According to r2SCAN, tetragonal CaRuIrGa2 [No. 129] has a total DOS at the Fermi energy calculated with SOC of 0.46 per eV per atom.

According to r²SCAN+rVV10, Hg4Br [C2/m] has a total DOS at the Fermi energy calculated with SOC of 0.23 per eV per atom.

According to r2SCAN, rhombohedral Ti3V3Sn2 [No. 155] has a total DOS at the Fermi energy calculated with SOC of 0.86 per eV per atom.

At the r2SCAN level, monoclinic Y3IrZn3 [No. 12] shows a total DOS at the Fermi energy calculated with SOC of 0.76 per eV per atom and a cohesive energy with SOC of 3.81 eV/atom.

According to r2SCAN, orthorhombic CaLaPt10 [No. 47] has a total DOS at the Fermi energy calculated with SOC of 0.64 per eV per atom and a cohesive energy with SOC of 5.47 eV/atom.

According to r2SCAN, orthorhombic Hf3NiSb7 [No. 62] has a total DOS at the Fermi energy calculated with SOC of 0.26 per eV per atom.

According to r2SCAN, tetragonal LaNiPdSbAs [No. 129] has a total DOS at the Fermi energy calculated with SOC of 0.36 per eV per atom.

According to r2SCAN, orthorhombic V2IrPd [No. 59] has a total DOS at the Fermi energy calculated with SOC of 0.68 per eV per atom.

According to r2SCAN, Y2IrPt3Al4 [P-4m2] has a total DOS at the Fermi energy calculated with SOC of 0.53 per eV per atom and a cohesive energy with SOC of 5.60 eV/atom.

At the r2SCAN level, HfTa4Mn5 [P4/mmm] shows a total DOS at the Fermi energy calculated with SOC of 0.42 per eV per atom and a cohesive energy with SOC of 5.33 eV/atom.

At the r²SCAN+rVV10 level, rhombohedral MgRh2Bi4 [No. 166] shows a total DOS at the Fermi energy calculated with SOC of 0.53 per eV per atom.

According to r2SCAN, Zr2AuAl [Pmmm] has a total DOS at the Fermi energy calculated with SOC of 0.68 per eV per atom.

According to r2SCAN, hexagonal Sr3Al4Sn2 [No. 189] has a total DOS at the Fermi energy calculated with SOC of 0.39 per eV per atom.

According to r2SCAN, monoclinic La3Pd2Au4 [No. 12] has a total DOS at the Fermi energy calculated with SOC of 0.62 per eV per atom.

According to r2SCAN, orthorhombic Au3Ge [No. 59] has a total DOS at the Fermi energy calculated with SOC of 0.28 per eV per atom.

According to r2SCAN, monoclinic Hf3Cu4Zn2 [No. 12] has a total DOS at the Fermi energy calculated with SOC of 0.64 per eV per atom and a cohesive energy with SOC of 4.24 eV/atom.

According to r2SCAN, orthorhombic Fe2Pd8Au [No. 71] has a total DOS at the Fermi energy calculated with SOC of 0.49 per eV per atom.

At the r2SCAN level, rhombohedral Co2AuSn4 [No. 166] shows a total DOS at the Fermi energy calculated with SOC of 0.47 per eV per atom.

At the r2SCAN level, Tl2Cu2SeS3 [C2] shows a total DOS at the Fermi energy calculated with SOC of 0.017 per eV per atom.

According to r2SCAN, LaPtCuAl5 [Imm2] has a total DOS at the Fermi energy calculated with SOC of 0.31 per eV per atom and a cohesive energy with SOC of 4.55 eV/atom.

According to r2SCAN, orthorhombic Y3Cu4Sn4 [No. 71] has a total DOS at the Fermi energy calculated with SOC of 0.19 per eV per atom.

At the r2SCAN level, cubic Sm3Rh4Sn13 [No. 223] shows a total DOS at the Fermi energy calculated with SOC of 0.32 per eV per atom.

At the r2SCAN level, hexagonal HfIr3B4 [No. 176] shows a total DOS at the Fermi energy calculated with SOC of 0.29 per eV per atom and a cohesive energy with SOC of 6.79 eV/atom.

According to r2SCAN, tetragonal LaMgCuSn2 [No. 119] has a total DOS at the Fermi energy calculated with SOC of 0.51 per eV per atom.